An O atom (bonded to 3 In; 3.32 Å from the defect) at interstitial H (charge +1; as a hydroxyl; nearest metals Ga at 2.5 Å, Zn at 2.7 Å, In at 2.9 Å, Ga at 3.0 Å and In at 3.0 Å) in low-density a-InGaZnO4 (ρ = 5.24 g/cm³) was studied in LAK on r2SCAN geometries (remark: such values missed their lab check; a learned potential made the glass), where its quadrupole coupling C_Q of ¹⁷O equals 4.98 MHz.